Computed values

As measured, Sn2Li5 (R-3m) has a density of 3.56 g/cm³. When Sn2Li5 (space group R-3m) is calculated with DFT-r2SCAN, the density ρ is 3.58 g/cm³, the formation energy ΔEcp relative to the most competing phases is 0 meV per atom, the E_coh is 2.49 eV per atom and the total density of states (TDOS) at EF is 0.15 per eV per atom. When the (001) surface plane of Y8Si11 (space group Imm2) is calculated with DFT-PBEsol, the specific surface energy is 1.2 J/m2. When Nb8AuCa7F48 (space group P-1) is calculated with DFT-r2SCAN (remark: the magnetic order is undecided), the largest atomic magnetic moment is 0.46 Bohr magnetons, the magnetic polarization J is 0.07 T, the Fermi-level spin polarization magnitude is 100 % and the energy change from FM to the most stable non-FM ordering is 1 meV per magnetic atom. When the (211) surface plane of IrRu2B2 (space group P4/mbm) is calculated with DFT-r2SCAN, the specific surface energy is 2.2 J/m2. When Sc4YLa3O12 (space group Pm) is calculated with derived from HSE06, and from the study of doping limits (r2SCAN, against HSE06's band edges), the doping-limit window width is 4.60 eV. We ran DFT-r2SCAN on MnFeB2 (space group Amm2) and found that its elongation of the Wulff shape is 1.076, its particle flatness (Wulff model) is 1.02, its surface area fraction of the dominant form on the equilibrium crystal shape is 62 %, its average surface energy of the equilibrium crystal shape is 2.45 J/m2, its formation energy of a 5-nanometer particle is -0.220 eV per atom and its degree of sphericity of the equilibrium crystal habit is 0.91. When Co2AlGe2 (space group P3m1) is calculated with DFT-r2SCAN, the volume is 13 Å³ per atom. When Sc15C19 (space group P4/mnc) is calculated with DFT-r2SCAN, the shear modulus is 91 GPa and the Young's modulus E is 224 GPa. When Os4Sr7O19 (space group C2/m) is calculated with DFT-r2SCAN, the bulk modulus is 114 GPa. When the (110) surface plane of In4Pd4Sr3 (space group I-43m) is calculated with DFT-r2SCAN (remark: on the Pd side of (110), S next to Sr, H to Pd), the dissociative chemisorption energy of H2S with fragments on neighbouring sites at the r²SCAN level is -1.71 eV. We ran DFT-r2SCAN on V2Zr2C3 (space group C2/m) and found that its density ρ is 6.12 g/cm³, its formation energy ΔEcp relative to the most competing phases is 4 meV per atom, its E_coh is 7.04 eV per atom and its total density of states (TDOS) at EF is 0.40 per eV per atom. We ran DFT-r2SCAN on GaZn3Ca2 (space group Cm) and found that its average energy of a set of vacancies is 1.29 eV. We ran DFT-r2SCAN on Rh2NiHf (space group P4/mmm) and found that its E_form of the lowest-energy stoichiometric antisite pair is 0.12 eV. When InBi3S6 (space group R3m) is calculated with DFT-HSE06, the calculated E_gap is 1.4 eV. When BiScCa (space group I4/mmm) is calculated with r2SCAN+rVV10, the volume is 29 Å³ per atom. We ran r2SCAN+rVV10 on the (010) surface plane of CuGe2As3 (space group Cc) and found that its work function Φ is 4.8 eV. We ran r2SCANh on Zn8Sn15GeO40 (space group Cm) and found that its total magnetic moment per atom is 0.0 μB per atom. When IrAgS2 (space group R-3m) is calculated with derived from a search for surface states (r2SCAN+rVV10), the semi-local surface gap normalised to the bulk value, Eg,surf/Eg,bulk is 78 %. When Cu7Ag (space group Pmmm) is calculated with DFT-r2SCAN, the elongation of the Wulff shape is 1.03, the particle flatness (Wulff model) is 1.05, the surface area fraction of the dominant form on the equilibrium crystal shape is 28 %, the average surface energy of the equilibrium crystal shape is 1.468 J/m2, the formation energy of a 5-nanometer particle is 0.193 eV per atom and the degree of sphericity of the equilibrium crystal habit is 0.94. We ran r2SCAN+rVV10 on K16GeSi7Se8S16 (space group Cm) and found that its E_f is -1.2 eV per atom. When monoclinic aluminum niobate is calculated with a search for surface states (r2SCAN) (remark: may differ on a face or cut of like energy), the calculated extent of unoccupied surface states into the band gap is 0.00 eV, the calculated in-gap extent of occupied surface states above the bulk VBM is 0.39 eV and the calculated total in-gap energy width of surface states is 0.39 eV. When PbSr2 (space group Pnma) is calculated with DFT-r2SCAN, the E_f is -0.7 eV per atom. When Fe3ZnB2 (space group C2/m) is calculated with DFT-r2SCAN, the bulk modulus is 186 GPa. We ran DFT-HSE06 on HgAg2GeTe3S (space group Cm) and found that its calculated direct band gap is 0.75 eV.